SrPd4Si12 (Im-3); r²SCAN; wavelength at the reflectance minimum: 680 nm; reflectance at the dip minimum: 51 %
Zr3Cu4Zn2 (P-3m1); r²SCAN; average Bader charge of Zr: 1.34 e; average Bader charge of Cu: -0.83 e; average Bader charge of Zn: -0.34 e
Ni2Sn3Y3 (Cmcm); r²SCAN; unscreened plasma frequency: 2.54 eV; √⟨v_F²⟩: 3.85 ×10⁵ m/s; ρλ: 32.1 ×10⁻¹⁶ Ω m²; min. plasma freq.: 2.01 eV; largest principal plasma frequency: 3.07 eV; ρλ product along the best axis: 23.9 ×10⁻¹⁶ Ω m²
K3Sm(BO3)2 (Pnma); r²SCAN; closest B–O contact distance: 1.37 Å; closest Sm–O contact distance: 2.35 Å; closest K–O contact distance: 2.61 Å
Bi3Se2Te2 (C2/m); r2SCAN+rVV10; unscreened Drude ħω_p: 2.77 eV; unscreened plasma energy (minimum over polarisation directions): 1.56 eV; lowest plasmon excitation energy: 15.47 eV; solar energy absorption of an opaque layer: 51 %; daylight transmission at 10 nm thickness: 15 %; hyperbolic spectral bandwidth Δ(ħω): 0.02 eV
C4N6Pb (Pnma); r2SCAN shifted to the HSE06 gap; threshold energy for direct absorption of 1 per micrometer: 4.78 eV; calculated excess of the optical onset over the energy gap: 0.01 eV; threshold energy for direct absorption of 10 per micrometer: 4.79 eV; direct-transition absorption coefficient α(589 nm): 0.00 per μm; theoretical maximum power conversion efficiency of a 0.5 μm thick solar cell from direct absorption: 0.0 %
C7H5CaNO5 (P21/c); r2SCAN+rVV10; E_hull: 181 meV per atom; E_coh: 5.43 eV atom⁻¹; ρ: 1.77 g cm⁻³
CuGaNb6 (Pm-3); r²SCAN; incompressibility: 175 GPa
Bi2Nb (C2/m); r2SCAN+rVV10; closest Nb–Bi contact distance: 2.93 Å
Ba3MnU2S9 (P-3m1); r2SCAN+rVV10; largest magnetic moment from the spin density integrated over an atomic sphere: 4.03 Bohr magnetons
CaCu2Si (R3m); r²SCAN; reflectance (λ = 450 nm): 37 %; reflectance (λ = 550 nm): 53 %; reflectance (λ = 633 nm): 58 %; reflectance (λ = 650 nm): 59 %
BaLu2Se4 (Pnma); r2SCAN+rVV10; dE_g/dP: -51.9 meV/GPa; calculated bandgap volume deformation potential αV: 3.13 eV; calculated logarithmic volume derivative of the minimum direct bandgap: 3.13 eV; bulk modulus: 60.3 GPa